ScRuPtAl in F-43m; DFT-r2SCAN; wavelength (dip in reflectance) 480 nm; reflectance (dip in reflectance) 38 %
Zr$_4$Pt$_2$N in Fd$\bar{3}$m; DFT-r2SCAN; bulk modulus 183 GPa
LaY2InN in P4/mmm; DFT-r2SCAN; bulk modulus 83 GPa
AgMnO$_2$ in Cmcm; r²SCAN+U; mean Bader charge (Ag) 0.54 e; mean Bader charge (Mn) 1.82 e; mean Bader charge (O) -1.18 e
BaAg$_6$F$_{12}$ in R$\bar{3}$m; DFT-r2SCAN; electron mass (in the ab plane) 1.2 m_e; electron mass (along c) 41 m_e
Y$_2$PdCu in P4/mmm; DFT-r2SCAN; permittivity at 633 nm (ε1) -4.3; permittivity at 633 nm (ε2) 7.2
Cs$_5$AuP$_2$ in P6$_3$/mmc; r²SCAN+rVV10 shifted to the HSE06 gap; refractive index at long wavelengths 2.55; electronic permittivity 6.52; refractive index at 589 nm 3.05; birefringence at long wavelengths 0.446; birefringence at 589 nm 0.993; onset of direct absorption at 1 per μm 1.39 eV
Y$_2$NiRh$_3$Ge$_4$ in P$\bar{4}$m2; DFT-r2SCAN; site moments (Ni) 0.34 μB
Ba$_4$FeTaO$_8$ in Cmmm; r²SCAN+U; elastic constant (C44) 43.4 GPa; elastic constant (C55) 55.2 GPa; elastic constant (C66) 43.4 GPa
Sr$_{11}$InSb$_9$ in Iba2; r²SCAN+rVV10; gap slope with pressure -26.9 meV/GPa; calculated gap slope with log volume 0.94 eV; hydrostatic bulk modulus 35.1 GPa
YPtZn in Cmcm; DFT-r2SCAN; width of hyperbolic range 0.00 eV; mean interband ε2 from 800 to 2500 nm 29
V$_2$WMn in F$\bar{4}$3m; DFT-r2SCAN; colour CIELAB (L*) 84; colour CIELAB (a*) -2; colour CIELAB (b*) 5; colour CIELAB (C*) 5
Y3ScSn2C in Immm; DFT-r2SCAN; electrons per atom (filled shells, Y 4d) 1.9; electrons per atom (filled shells, Sc 3d) 1.7; band centre from the Fermi level (filled shells, Sc 3d) -2.24 eV; electrons per atom (filled shells, Sn 5s) 1.4; band centre from the Fermi level (filled shells, Sn 5s) -7.49 eV; electrons per atom (filled shells, Sn 5p) 3.3
La$_4$AlGe$_3$ in Pmm2; DFT-r2SCAN; magnetisation 0.003 T; spin polarisation at Fermi level -10 %
Ca2AlSi2 in P4/mbm; DFT-r2SCAN; interband ε2 (3 eV) 19; interband ε2 (5 eV) 5.5
ZrCuSi in Pnma; DFT-r2SCAN; resistivity times mean free path along worst axis 24.8 ×10⁻¹⁶ Ω m²